SrNi2TeO6 (R3), neutral Cu interstitial, 40-atom supercell / DFT (r2SCAN) / largest host-atom relaxation distance: 0.298 Å
Zr2TiS6 (P-3m1), neutral Cu interstitial, 36-atom supercell / r2SCAN+D3(BJ) / largest host-atom relaxation distance: 0.109 Å